{"compound": "low-cristobalite SiO2 (101) facet terminated by single silanols at 4.9/nm²", "system": "adsorbed product of the step O-TaCl4* + BEt3 → O-TaEtCl3* + BEt2Cl (earlier: TaCl5 binds at O-H and loses Cl as HCl), coverage = 0.61/nm2", "method": "r2SCAN on r2SCAN+rVV10 geometries", "remark": "the product may have lower forms", "ΔE_vac (adsorbate-covered minus adsorbate-free surface) [eV]": -0.03}